First-principles data

compound	symmetry	functional	result
KLi5Se3	Amm2	hybrid DFT (HSE06)	calculated energy band gap 3.67 eV
Ti6Cu8Be15	Fm-3m	r2SCAN, from the optical spectrum	Drude plasma frequency 3.09 eV
Li2AgFeF6	R3	r2SCANh	calculated energy band gap 3.07 eV
NbOBrCl	C2	an independent-particle absorption spectrum (r2SCAN+rVV10, shifted to HSE06's gap)	Δn at 589 nm 0.688; real refractive index (589 nm) 2.53; calculated absorption onset offset E_onset − Eg 0.27 eV
Cu3ScCl6	R-3	DFT (r2SCAN)	atomic volume 23.2 Å^3/atom
beta-vanadyl phosphate	Pnma	DFT (r2SCAN)	high-frequency dielectric constant 4.15; wavenumber of the lowest optical phonon at the Γ point 32 cm⁻¹; ω_max(Γ) with LO–TO splitting 1184 cm⁻¹
MgZnTiO4	Imma	a calculation of effective masses (r2SCAN on HSE06's structure, without spin-orbit coupling)	effective hole mass mh* along the direction of smallest mass 1.36 m_0; effective hole mass mh* along the direction of largest mass 2.93 m_0; energy separation between the highest and second-highest valence bands at the VBM k-point 0.06 eV; smallest splitting between the lowest and next conduction bands near the conduction band minimum 0.61 eV; smallest separation ΔE_min to the next band for near-edge hole states 0.00 eV
Hg3GaSn2F9	P-1	r2SCAN with independent particles and HSE06's gap, at 589 nm	birefringence Δn at 589 nm for a photon energy below the direct gap 0.919; n at 589 nm (for ħω < direct Eg) 2.26
lithium oxybromide antiperovskite	-	hybrid DFT (HSE06)	calculated minimum direct energy gap 5.89 eV
ZrP2S7	C2	r2SCAN+rVV10	calculated minimum direct energy gap 1.70 eV
PbSb2O6	P-31m	r2SCAN+rVV10	maximum Brillouin figure of merit n⁷p²/(ρv) 149 10⁻⁹ m² s/kg; pressure dependence of the mean index of refraction d⟨n⟩/dP 3.35 10⁻³ per GPa; maximum stress-optic coefficient 10.58 per TPa; maximum acousto-optic figure of merit M2 for longitudinal waves 4.64 10⁻¹⁵ s³/kg
K2Nb4O11	R3c	DFT (r2SCAN)	magnetic moment per atom 0.00 Bohr magnetons per atom
K2Au3In	Pmma	DFT (r2SCAN)	Fermi velocity vF 6.88 10⁵ m/s
Hg5Cd3Se4	P3m1	r2SCAN+rVV10, for the best-conducting or the mean polarisation	photon energy at which the imaginary part of the interband dielectric function reaches 1 (highest-conductivity polarization or polarization average) 0.52 eV; energy of the first plasmon for the polarisation of highest conductivity or averaged over polarisations 11.22 eV
La2GeI2	R-3m	r2SCAN+rVV10	ΔHf -1.49 eV atom⁻¹
Th4C3P	Pm-3m	linear response in PBEsol	total EPC strength 0.66